Simulation summary

HSE06 run on GaAs (gallium monoarsenide), iridium at an interstitial site, charge +2, spin 1/2, about Cs symmetry, nucleus: Ga with 4 As at 2.44 to 2.47 Å, 4.1 Å from the atom with the most spin, mean of 2 alike (remark: the isotropic part lacks core polarization) finished: smallest-magnitude principal value of the ⁶⁹Ga hyperfine tensor = 70.9 MHz, ⁶⁹Ga principal hyperfine coupling constant (second largest in magnitude) = 72.3 MHz, gallium-69 hyperfine parameter along the principal axis of strongest coupling = 94.4 MHz